Calculations on an Al–vacancy defect pair (Al_Zr–V_O) in monoclinic ZrO₂ (charge 0, spin 1/2, on the O site with 3 Zr at a mean 2.09 Å, about C1 symmetry, nucleus: O with 3 Zr at 2.05 to 2.15 Å, 4.55 Å from the atom with the most spin) with HSE06 hybrid DFT yield a principal component of A(¹⁷O) with the smallest absolute value of -2.33 MHz, an intermediate-magnitude principal value of the ¹⁷O hyperfine tensor of -2.75 MHz, a largest-magnitude principal value of the ¹⁷O hyperfine tensor of -13.1 MHz and a core contribution to the ¹⁷O Fermi contact term of 2.31 MHz.